According to HSE06 on r²SCAN geometries, an O atom (bonded to 1 In and 2 Ga; 2.98 Å from the defect) at an O vacancy holding one H (charge +1; as H on metal; the missing O was bonded to 2 In and 1 Ga; nearest metals Ga at 1.9 Å, In at 2.4 Å, In at 2.9 Å, Zn at 3.3 Å and Zn at 4.0 Å) in low-density non-crystalline InGaZnO4 (mass density 4.75 g/cm³) (remark: such values missed their lab check; a learned potential made the glass) has a C_Q (e²qQ/h) of ¹⁷O of 4.93 MHz.
According to HSE06 on r²SCAN geometries, an O atom (bonded to 2 In, 1 Ga and 1 Zn; 3.98 Å from the defect) at an O vacancy holding one H (charge +1; as H on metal; the missing O was bonded to 2 In and 1 Ga; nearest metals Ga at 1.6 Å, In at 2.1 Å, In at 2.9 Å, In at 3.1 Å and Ga at 3.2 Å) in amorphous oxide with a metal composition of In:Ga:Zn = 4:2:3 (remark: such values missed their lab check; a learned potential made the glass) has a C_Q (e²qQ/h) of ¹⁷O of 2.05 MHz.